DFT results

Task: estimate the r2SCAN+rVV10 result for an unsupported ultrathin film of rutile-phase TiO2 (P42/mnm) consisting of 6 cation planes parallel to (110) ((2×1) slab cell, clean, 1 La-for-Ti and 1 F-for-O substitutions per 38 Å² surface unit cell, dopants in the surface cation plane) (remark: not checked against measurements).
Answer: mean effective coordination number of La 4.3, mean bond length of La 2.288 Å, mean Bader charge of La 2.13 e, mean number of cations bound to F 2, mean bond length of F 2.030 Å and mean Bader charge of F -0.75 e